First-principles data

formula & symmetry & case & method & remark & result \\
\hline
orthorhombic Zn$_{2}$MoO$_{5}$ & No. 40 & - & r²SCAN & - & crystallographic density D$_{x}$ 5.23 g/cc; signed distance to the hull of all other phases (positive above) 110 meV atom⁻¹; cohesive energy 4.63 eV atom⁻¹ \\
monoclinic ZnScNb$_{2}$N$_{5}$ & No. 12 & - & r²SCAN & - & ΔE$_{f}$ -1.1 eV atom⁻¹ \\
tetragonal Mn$_{3}$Fe$_{4}$Pd & No. 99 & - & r²SCAN & - & net magnetic moment μ 0.0 μ_B/atom \\
rhombohedral Cr$_{5}$O$_{12}$ & No. 167 & - & HSE06 & - & atomic volume 15 Å^3/atom \\
Mn2SiTe4 & Pccm & - & the RPA on the spins' coupling (on r2SCAN+U's orbitals) & - & FM stabilisation energy in the random-phase approximation (RPA) -230 meV per magnetic atom \\
hexagonal La$_{2}$Cr$_{2}$B$_{3}$ & No. 191 & - & r²SCAN & - & atomic volume 17 Å^3/atom \\
Sr3ScAs3 & Pnma & - & r²SCAN & - & ΔE$_{f}$ -1.4 eV atom⁻¹ \\
Pt2CuGa & I4/mmm & - & r²SCAN & - & crystallographic density D$_{x}$ 15.60 g/cc; signed distance to the hull of all other phases (positive above) -30 meV atom⁻¹; cohesive energy 5.04 eV atom⁻¹; total DOS at the Fermi energy 0.24 per eV per atom \\
cubic NiPd$_{2}$Zn (213) surface & No. 225 & - & r²SCAN & - & work function φ 4.5 eV \\
orthorhombic Si$_{3}$PCl & No. 29 & - & r2SCAN+rVV10 & - & crystallographic density D$_{x}$ 2.25 g/cc; signed distance to the hull of all other phases (positive above) 48 meV atom⁻¹; cohesive energy 4.26 eV atom⁻¹ \\
monoclinic LaAu$_{3}$Zn$_{5}$ & No. 11 & - & r²SCAN & - & crystallographic density D$_{x}$ 10.64 g/cc; signed distance to the hull of all other phases (positive above) 7 meV atom⁻¹; cohesive energy 2.85 eV atom⁻¹; total DOS at the Fermi energy 0.41 per eV per atom \\
In2Ge3Sb2 & Imm2 & - & r2SCAN+rVV10 & - & ΔE$_{f}$ 0.0 eV atom⁻¹ \\
Bi2GeSb2Te4 & P-3m1 & - & r2SCAN+D4 & - & net magnetic moment μ 0.0 μ_B/atom \\
triclinic Ca$_{2}$Fe$_{3}$RuSi$_{4}$ & No. 1 & - & r²SCAN & - & atomic volume 16 Å^3/atom \\
monoclinic MoRh$_{8}$ & No. 12 & - & r²SCAN & - & crystallographic density D$_{x}$ 12.22 g/cc; signed distance to the hull of all other phases (positive above) 12 meV atom⁻¹; cohesive energy 5.59 eV atom⁻¹; total DOS at the Fermi energy 0.86 per eV per atom \\
U2Ir3Zn & P63/mmc & - & r²SCAN & - & shear modulus G 54 GPa; E-modulus 147 GPa \\
monoclinic FeScGeSe$_{5}$ & No. 8 & - & r2SCAN+rVV10 & - & atomic volume 25 Å^3/atom \\
tetragonal MnGaN$_{2}$ (112) surface & No. 122 & - & r²SCAN & - & surface energy γ 1.4 J/m^2 \\
orthorhombic ZrTiO$_{3}$ & No. 29 & - & r2SCAN+U & - & net magnetic moment μ 0.0 μ_B/atom \\
monoclinic Fe$_{2}$O(AsO$_{4}$) & No. 15 & - & HSE06 & - & theoretical minimum direct band gap 1.39 eV; crystallographic density D$_{x}$ 4.60 g/cc \\
HgCdTeSe & Pmm2 & - & r2SCAN+rVV10 & - & ΔE$_{f}$ -0.4 eV atom⁻¹ \\
rhombohedral Co$_{4}$Ga & No. 166 & - & r²SCAN & - & atomic volume 11 Å^3/atom \\
orthorhombic Cu$_{3}$SiO$_{5}$ & No. 31 & - & r²SCAN & - & theoretical E$_{g}$ 0.6 eV \\
monoclinic ThC & No. 12 & - & r²SCAN & with spin-orbit coupling & signed distance to the hull of all other phases (positive above) 55 meV atom⁻¹ \\
Bi2WO7 & C2 & - & r2SCAN+rVV10 & - & atomic volume 14 Å^3/atom \\
triclinic PtC & No. 2 & - & r2SCAN+rVV10 & - & crystallographic density D$_{x}$ 14.39 g/cc; signed distance to the hull of all other phases (positive above) 68 meV atom⁻¹; cohesive energy 6.85 eV atom⁻¹; total DOS at the Fermi energy 0.85 per eV per atom \\
Fe4Ni2Pt & Cmmm & - & r²SCAN & - & atomic volume 12 Å^3/atom \\
Co3Cu5 & R-3m & (0001) surface & r²SCAN & - & surface energy γ 1.6 J/m^2 \\
cubic Ti$_{5}$Cu & No. 227 & - & LDA & - & net magnetic moment μ 0.0 μ_B/atom \\
hexagonal Ti$_{7}$B$_{10}$C$_{2}$ & No. 187 & - & r²SCAN & - & atomic volume 9 Å^3/atom \\
SrCa2Fe6As6 & C2/m & - & r2SCAN+DMFT at 600 K with a fixed double counting & - & magnetic-ion character at the poorer band edge in DMFT, set to 0 if gapless or if a wide band determines the gap 0.00 % \\
triclinic MgAl$_{2}$TeSe$_{3}$ & No. 1 & - & r2SCAN+rVV10 & - & shear modulus G 20 GPa; E-modulus 51 GPa \\